Simulation summary

When a vacancy of Ga next to a vacancy of N in wurtzite GaN (P63mc) (charge +3, spin 3/2, about Cs symmetry, nucleus: N with 4 Ga at 1.93 to 1.96 Å, 2.99 Å from the atom with the most spin, mean of 2 alike) is calculated with hybrid DFT (HSE06) (remark: a state with opposed spins is lower; the ground state is unsure), the ¹⁴N A-tensor eigenvalue of smallest magnitude is 0.73 MHz, the ¹⁴N HFC principal value A$_{ii}$ (second largest in magnitude) is 0.75 MHz, the largest-magnitude principal component of the nitrogen-14 hyperfine interaction is 3.19 MHz and the core polarisation term of the ¹⁴N isotropic HFCC is -0.77 MHz.
When the aqueous reaction H10N6Si4 (SMILES N1[SiH]2N[SiH]3N[SiH]1N[SiH](N2)N3) + H3PO4 → H13N6O4PSi4 (SMILES N[SiH]1N[SiH]2N[SiH](N1)N[SiH](OP(=O)(O)O)N2) (1 mol dm⁻³ in pure water, undissociated forms, no explicit solvent) is calculated with ωB97M-V/SMD//B3LYP-D4 (remark: checked against only a few measurements), the free-energy change ΔG from reactants to products at 25 °C is -131.1 kJ mol⁻¹ and the reaction electronic energy is -189.8 kJ mol⁻¹.
We ran r2SCAN+rVV10 on bis(2,4-dimethylpentadienyl)ruthenium adsorbed on amorphous TiO2 with 4.1 OH per nm² (1.46 nm² cell) (remark: one patch of a glass that a learned potential made) and found that its supercell dipole moment change due to adsorption, positive when the positive end points to the vacuum is 0.60 e Å, its ΔZPE for adsorption is 0.05 eV and its ΔS$_{ads}$^harm at 250 °C, 1 bar is -188 J/(mol K).
When aniline adsorbed on a-Si$_3$N$_4$ with 4.3 NH$_2$/nm² and 4.3 NH/nm² (1.16 nm² supercell) is calculated with rev-vdW-DF2//r2SCAN+rVV10 (remark: not checked against measurements; one patch of a glass that a learned potential made; the reference surface relaxed to a lower form; the slab has a lower form), the molecular adsorption energy (negative if bound) is -0.82 eV.
When an Ag atom occupying a Ga lattice site in IGZO (P2/m) (Ga and Zn ordered in rows, charge -1, spin 1/2, about Cs symmetry, nucleus: O with 1 Ga at 1.90 Å, 2 Zn at 2.02 Å and 1 Ag at 2.15 Å, 2.15 Å from the atom with the most spin) is calculated with DD-PBE0 on HSE06 geometries, the ¹⁷O Fermi contact term is -55.4 MHz, the axial component of the ¹⁷O hyperfine tensor, (A∥ − A$_{iso}$)/2 is -28.6 MHz and the spin-up minus spin-down electron count in the atom's Voronoi cell is 0.168 electrons.
We ran harmonic transition-state theory on rev-vdW-DF2 on NO* → N* + O* on Al-terminated RuAl(100) (remark: this method missed its lab check on barriers) and found that its log10 of the forward rate constant in s⁻¹ at 200 °C is 12.9, its log10 of the forward rate constant in s⁻¹ at 300 °C is 12.9, its log10 of the forward rate constant in s⁻¹ at 400 °C is 12.9 and its log10 k$_b$ (s⁻¹ per site, unit coverages) at 300 °C is -3.4.
When the band of the Si-O stretch of OH bonded to Si (mixed with the motion of the slab's own bonds; the higher in wavenumber of 2 such; one mode per cell) at the reacting site after the step O-SiH2I* + H2O → O-SiH2(OH)* + HI (earlier: SiH2I2 binds at O-H and loses I as HI) on α-cristobalite SiO$_2$(101) with a single-silanol density of 4.9 nm⁻² (cell area 1.6 nm²) is calculated with DFT (PBEsol) (remark: the product may have lower forms), the average bond length for the stretching mode is 1.627 Å.
We ran LAK on r2SCAN geometries on a 3C-SiC crystal (F-43m) with 3.0×10²¹ antimony atoms per cubic centimeter incorporated on 6.25% of its carbon sites (neutral dopants arranged periodically, fixed undoped r2SCAN cell, without spin-orbit interaction) (remark: not checked against measurements) and found that its valence band edge shift due to doping (lowest split component) is -0.763 eV, its share of the valence-band-edge spectral weight in the lowest split level is 41 %, its doping-induced shift of the second-lowest sublevel of the split valence band edge is 0.672 eV and its spectral weight of the second-lowest sublevel of the split valence band edge is 54 %.
We ran HSE06 on r2SCAN geometries on an O atom (bonded to 3 Ga at 1.78 to 1.99 Å) in In-Ga-O in the amorphous phase (In:Ga at. ratio 1:5) (non-defective cell, melt-quench realization 2) (remark: such values missed their lab check; a learned potential made the glass) and found that its electric quadrupole coupling constant C_Q of the O-17 nucleus is 6.03 MHz.
We ran r2SCAN+rVV10 on the etch step *OH + *OH → *O + H2O(g) (H2O forming from OH and a neighbouring OH; once the site has reacted with 2 HBr) on uncovered MgO (100) crystal face (1.41 nm² surface cell) (remark: the saddle covers only a later part of the step; charges from the smooth valence density) and found that its Bader charge on the reacting H in the TS is 0.63 e.
We ran rev-vdW-DF2//r2SCAN+rVV10 on the reaction O-H* + MoCl5 → O-MoCl4* + HCl at a full inhibitor layer of bis(dimethylamino)dimethylsilane (bound by SiMe2(NMe2)2 + 2 H* → SiC4H13N* + C2H7N; 2.0 per nm²), less one molecule per cell, on amorphous WO$_3$ with an OH density of 4.1 nm⁻², as a model of native W oxide (1.46 nm² supercell) (remark: not checked against measurements; a product has no bond to the surface, and might desorb; a surface atom is drawn up, over an unknown barrier; one patch of a glass that a learned potential made) and found that its energy of the adsorbed products relative to the separated reactants is -1.44 eV and its reaction energy from the separated reactants to the separated products is -1.20 eV.
We ran rev-vdW-DF2 on the surface reaction CH$_3$CC* → CH$_2$CC* + H* on the Si-terminated PtSi(011) surface (axes b < a < c) (remark: not checked against measurements) and found that its reaction energy E$_{rxn}$, non-interacting separate adsorbates is -0.28 eV.
We ran DFT (r2SCAN) on Sr-doped polar orthorhombic HfO$_2$ (Pca2₁) with Sr on 6.25% of cation sites and charge-compensating vacancies on 3.12% of O sites ((111)-oriented film, ε = -2% (biaxial), one Hf$_{30}$Sr$_2$O$_{62}$ special quasirandom structure, monodomain, x1 along the long cell axis, x3 along P referenced to fluorite) (remark: not checked against measurements) and found that its second-order elastic constant C11 is 383 GPa, its second-order elastic constant C22 is 378 GPa, its second-order elastic constant C33 is 381 GPa, its second-order elastic constant C23 is 129 GPa, its second-order elastic constant C13 is 128 GPa and its second-order elastic constant C12 is 156 GPa.
When the gas-phase dissociative ionization e⁻ + GeMe3(SiH3) → GeMe3 + SiH3⁺ + 2 e⁻ is calculated with r2SCAN-D4//ωB97X-D3(BJ) (remark: not checked against measurements), the thermochemical threshold at 0 K is 11.30 eV.
When a H atom occupying a Sb lattice site in cubic aluminum antimonide is calculated with DD-RSH-CAM (remark: a further charge may be stable), the highest stable charge state is 2 e and the minimum stable charge state is -2 e.
When gaseous TiCpH2 (name: (cyclopentadienyl)dihydridotitanium) is calculated with binary-encounter-Bethe (BEB) theory on Hartree-Fock orbitals with an ωB97M-V threshold (remark: not checked against measurements; Hartree-Fock's electronic state may differ from DFT's), the maximum total EI cross section is 15.9 Å² and the electron energy at the ionization cross section maximum is 70 eV.
We ran r2SCAN-D4//ωB97X-D3(BJ) on RuF(CO)$_4$ → Ru(CO)$_4$ + F (gas phase) (remark: not checked against measurements) and found that its D_0 is 3.60 eV.
We ran scalar-relativistic ωB97M-V on an isolated V⁰–Pb⁰ atom pair (lowest-lying state found, classical elastic scattering, repulsive part of the interaction, vs. relative kinetic energy) (remark: not checked against measurements) and found that its momentum-transport cross section for collisions at 100 eV is 4.93 Å², its momentum-transport cross section for collisions at 300 eV is 3.02 Å², its momentum-transport cross section for collisions at 1000 eV is 1.64 Å² and its momentum-transport cross section for collisions at 3000 eV is 0.882 Å².
When an In atom (bonded to 5 O at 2.02 to 2.23 Å) in In$_2$O$_3$ in the amorphous phase (non-defective cell, melt-quench realization 4) is calculated with DFT (r2SCAN) (remark: such values missed their lab check, which had only other elements; a learned potential made the glass), the nuclear quadrupole interaction constant C_Q(¹¹⁵In) is -239 MHz and the η (EFG) is 0.73.
We ran ωB97M-V/C-PCM//B3LYP-D4 on the aqueous cleavage of the Si-O bond of Si(OH)3-OSiH3 (a cluster model of SiO2) by water (helped by ethylenediamine) (3 further explicit waters, etchant at 1 mol/L, associative path) (remark: this method missed its lab check) and found that its Δ‡G at 25 °C (greatest increase from the reactants or any preceding local minimum) is 53.4 kJ mol⁻¹ and its log10 of the reaction rate per bond in 1/s from the Eyring equation at 25 °C with 1 M etchant is 3.4.
We ran HISS + transition-state theory with r2SCAN prefactors on an O vacancy in amorphous In-Ga-Zn oxide (In:Ga:Zn = 1:2:1) (171-atom sample no. 2) (remark: a learned potential made the glass; not checked against measurements; corrected for the glass's own relaxation) and found that its diffusion activation energy of the defect (charge state +2, 100–400 °C) is 1.40 eV and its log10 of the diffusion prefactor in cm²/s (charge +2, 100 to 400 °C) is -2.1.
When the gas-phase reaction GaMe2(OiPr) → GaMe2(OH) + propene is calculated with CCSD(T)//PBE0-D3(BJ) (remark: not checked against measurements), the Δ‡H at 298 K (one step) is 262.6 kJ mol⁻¹.
When an O atom (neighbours Ga at 1.92 Å (which has 5 O), Ga at 1.96 Å (3 O), Ga at 2.03 Å (5 O), Ga at 2.10 Å (5 O); 3.53 Å from the defect) at an O vacancy (charge 0; the missing O was bonded to 3 Ga; nearest metals Ga at 1.2 Å, Ga at 1.9 Å, Ga at 2.5 Å, Ga at 3.3 Å and Ga at 3.4 Å) in Ga$_2$O$_3$ in the amorphous phase is calculated with LAK with a full core hole on r2SCAN geometries (remark: such values missed their lab check; a learned potential made the glass; includes a lasting rearrangement of the glass), the O K-edge XANES onset shift (same atom, with defect minus without) is 0.50 eV and the ΔE$_{centroid}$ (O K-edge XAS, relative to the same atom without the defect) is 0.18 eV.
We ran r2SCAN+rVV10 on one NO molecule in hydrogenated amorphous silicon carbide (SiC:H) with 42% H (modelled as Si40C44H60) (at one cell's bottleneck, centred 1.61 Å from the nearest atom of the undisturbed glass, closest contact N to H 1.92 Å) (remark: the glass is a bond-switching model; the search can miss sites where the gas takes an electron or reacts; for the intact gas, which may also react with the glass) and found that its distance covered in the barrier-crossing hop is 4.1 Å, its maximum displacement of any glass atom between the initial and final states of the hop is 0.2 Å, its energy barrier for that single jump from its higher-energy side at coarser settings is 0.38 eV and its barrier height of that single hop above the lower of its two minima, at coarser numerical settings is 0.61 eV.
When the C_Se substitution with a neighbouring V_Se on the far side of free-standing 1L 2H-WSe$_2$ is calculated with rev-vdW-DF2 (remark: not checked against measurements), the association energy (neutral pair from neutral constituents, positive if bound) is 1.10 eV.
When the fluorine-on-oxygen substitutional defect in amorphous indium-gallium-zinc oxide (In:Ga:Zn molar ratio of 1:1:2) (site: O, original bond lengths: O–Zn 1.97 and 2.07 Å, O–In 2.13 and 2.29 Å) is calculated with hybrid DFT (HSE06) (remark: a learned potential made the glass; not checked against measurements; one site in one model; the ion has left its site, so it's more like an interstitial near a neutral vacancy; includes a lasting rearrangement of the glass), the (1+/1-) charge transition level below the CBM is -0.81 eV.
We ran r2SCAN+rVV10 on polar orthorhombic (Pca21) Hf0.25Zr0.75O2 with uncompensated vacancies on 4.69% of the O sites (stress-free, one quasi-random Zr24Hf8O61 cell, uniform polarization reversal through the tetragonal structure) and found that its mean anion displacement relative to the cations is 0.631 Å and its path-averaged dynamical charge of the anion is -1.97 e.
We ran r2SCAN on r2SCAN+rVV10 geometries on one Ne atom in a-SiCN:H with 39 at.% H (modeled as Si$_{36}$N$_{22}$C$_{28}$H$_{54}$) (most stable site in a single supercell, center 2.33 Å from the nearest unperturbed host atom, shortest guest–host distance d(Ne–H) = 2.34 Å) (remark: not checked against measurements; the glass is a bond-switching model) and found that its insertion energy (from the gas phase, negative when bound) is -0.04 eV.
When O-covered C54-TiSi$_2$(111) surface with Si termination (atomic O adlayer) (surface cell area 1.36 nm²) is calculated with optB88-vdW//rev-vdW-DF2 (remark: not checked against measurements; the surface itself rearranges; lies above a mixture of thinner and denser layers in rev-vdW-DF2; may be far too high, as forms that rebuild the surface were set aside), the average formation energy per adsorbate with respect to O$_2$ gas, 15.4 adsorbates/nm² is -3.94 eV.
When an In atom (bonded to 5 O; 3.16 Å from the defect) at interstitial H (charge -1; as a hydroxyl; nearest metals Ga at 2.3 Å, Zn at 2.5 Å, Ga at 2.6 Å, In at 2.8 Å and In at 2.8 Å) in amorphous mixed oxide of indium, gallium and zinc in the atomic proportions 3:2:1 is calculated with DFT (r2SCAN) (remark: such values missed their lab check, which had only other elements; a learned potential made the glass; metals trap two of the electrons, and in HSE06 such forms are almost never as stable as charge +1; includes a lasting rearrangement of the glass), the nuclear quadrupole interaction constant C_Q(¹¹⁵In) is -104 MHz and the η (EFG) is 0.88.
We ran DFT (r2SCAN) on an O atom (bonded to 1 In and 2 Zn; 3.24 Å from the defect) at an O vacancy holding two H (charge 0; as two H on metals; the missing O was bonded to 3 In; nearest metals In at 2.0 Å, In at 2.3 Å, In at 2.8 Å, Zn at 3.5 Å and Zn at 3.6 Å) in In-Zn-O in the amorphous phase (In:Zn at. ratio 1:5) (remark: such values missed their lab check; a learned potential made the glass) and found that its electric quadrupole coupling constant C_Q of the O-17 nucleus is 3.71 MHz and its η (EFG) is 0.46.
When an inhibitor layer of benzaldehyde (bound by benzaldehyde → C7H5O* + ½ H2) on pristine Cu(111) (1.48 nm² supercell) is calculated with optB88-vdW//r2SCAN+rVV10 (remark: r2SCAN+rVV10 missed its lab check on layers' densities and losses; the full layer is unfavourable at 200 °C and 100 Pa; this layer may not form), the saturation coverage, until sites run out or further molecules gain over 0.5 eV less than the first is 4.7 molecules per nm².